DFT results

According to MACE-MPA-0 (machine-learned potential), the (101) surface of NbFe4Pt5 in P4/mmm (10.8 Å film) has a surface energy σ of 2.09 J/m².
According to GGA-PBEsol, the (010) surface of In2AlSb3 in Imm2 (20.3 Å film) has a surface energy σ of 0.45 J/m².